DFT results

Formula; Space group; System; Method; Remark; Result
diffusion of the interstitial Cu along the Σ13 (320)[001] symmetric tilt grain boundary in rock-salt TiN; -; -; RPBE; "not checked against measurements; a path might leave an antisite behind; may depend on the cell's width"; "migration barrier along [2-30] 6.36 eV; excess migration barrier over bulk for the easiest direction 0.99 eV; migration barrier in the easiest direction minus the bulk's, plus the segregation energy -5.35 eV"
OsAl; No. 221; Fe diffusion by exchange with a vacancy, replacing aluminum, with an aluminum-site vacancy as its partner; optB86b-vdW on r2SCAN geometries; "not checked against measurements; activation energies built on it missed their lab check"; "3D migration barrier 4.08 eV; E_saddle,max (solute hops) − E_min (solute–vacancy pair) 4.52 eV"